amorphous Ta2O5 with 4.7 OH per nm², C atom (in C2H3O2; bonded to 2 O and C) of reacted acetic acid (split into C2H3O2 (on Ta) and H (on O)), coverage 0.79 per nm²; r2SCAN+rVV10 (remark: one small patch, and a learned potential made the glass; the surface is metastable, as it has a lower form; other products may be lower); shortest bond length C-O: 1.23 Å; longest bond length C-O: 1.30 Å; bond length C-C: 1.50 Å; height above the adsorbate-free surface's top heavy atom: -0.8 Å